Computed values

Formula & System & Theory & Remark & Reaction energy per molecule (from the uncoated surface and the gas, negative if favourable) [eV] \\
\hline
bare GaN(10-10) surface & ordered monolayer of the thiol C11H24OS (R-SH → RS* + H*, R = 11-hydroxyundecyl, H* on a surface anion), 3.04 molecules/nm², 1 per cell & r²SCAN+rVV10 on rev-vdW-DF2 geometries & not checked against measurements & -3.86 \\
pristine (110) surface of rutile SnO2 & ordered monolayer of the phosphonic acid C11H25O3P (R-PO(OH)2 → RPO3H* + H*, R = undecyl, H* on a surface anion), 3.11 molecules/nm², 2 per cell & BEEF-vdW on rev-vdW-DF2 geometries & not checked against measurements; sensitive to the slab's thickness; a proton has passed between the heads, so the equation gives their average form & -3.41 \\